Simulation summary

Task: estimate the DFT (r2SCAN) result for La3Al3Ge2 in Cmcm.
Answer: interband ε2 (0.5 eV) 40, interband ε2 (0.75 eV) 33, interband ε2 (1 eV) 26, interband ε2 (1.25 eV) 22, interband ε2 (1.5 eV) 19 and interband ε2 (2 eV) 17